Calculated properties

Within RPBE + defect scattering theory, the hydrogen interstitial in VSi2 in No. 180 (remark: not checked against measurements; only the initial slope, as a whole at.% may add far less) is found to have an orientationally averaged specific residual resistivity (dilute limit) of 4.75 μΩ cm per at.%.

A Sn atom (bonded to 4 Cl, and to Si of the surface) of intact adsorbed SnCl4 on clean NiSi(010) (Pnma setting, b the shortest axis) (surface coverage 0.89 nm⁻²) was studied in PBEsol ΔSCF on r²SCAN+rVV10 geometries (remark: not checked against measurements; the thin slab distorts; the surface is metastable, as it has a lower form; partly dissociated, with a bond stretched by over 18%; at best metastable, as a reacted form is lower), where its shift in Sn 3d5/2 core ionisation energy (binding energy plus adsorbate-free surface work function) relative to tin attached to 4 Cl in SnCl4 gas equals -3.71 eV.

Within RPBE//r²SCAN+rVV10, the etch step *WO + *F → WOF(g) (the W is an adatom, and takes F from the terrace) on W(110) with 0.9×10¹⁴ cm⁻² F adsorbed on the terrace (lateral cell area of 1.13 nm²) (remark: not checked against measurements) is found to have an Ea of 0.94 eV and an activation energy of the reverse reaction, measured from the adsorbed products of 2.21 eV.

Within rev-vdW-DF2, the elementary step Al(CH3CH(CH2)CH3)Br2* → Al(CH3CH(CH2)CH3)Br* + Br* over γ-TiAl(110) with Al termination (remark: this method puts whole depositions too far uphill) is found to have a surface reaction energy ΔE, each adsorbate in its own cell of 0.11 eV.

the homogeneous gas reaction MoO2Br2 + SiH4 → MoO(SiH3)(OH)Br2 (addition route) was studied in PW6B95-D3(BJ)//ωB97X-D3(BJ) (remark: not checked against measurements), where its enthalpy change of the reaction at 298 K equals 31.1 kJ/mol.

the gas-phase reaction Ti(C5Me5)(OH)3 → Ti(C5Me5)(OH)2 + OH was studied in r²SCAN-D4//PBE0-D3(BJ) (remark: not checked against measurements), where its enthalpy of bond dissociation at 298 K equals 425.1 kJ/mol.

Within PBE0-D3(BJ), the gas-phase reaction Ni(allyl)(hfac) → Ni(hfac) + allyl (hfac: hexafluoroacetylacetonato) is found to have a shortest Ni-C bond length to the leaving ligand in the reactant of 1.963 Å, a longest Ni-C(leaving ligand) distance in the reactant geometry of 1.977 Å, a total bond order to the leaving ligand (Wiberg-Mayer analysis) of 1.32, a q_Bader(LG), reactant (LG = leaving group) of -0.09 e and a De (frozen fragment geometries) of 296 kJ/mol.

electron-impact cracking of RuS2 gas to RuS⁺ + S + 2e⁻ was studied in CCSD(T)//ωB97X-D3(BJ) (remark: not checked against measurements; a large triples correction; a ground state's spin is unsure), where its minimum energy thermochemically required for the reaction at 0 K equals 12.13 eV.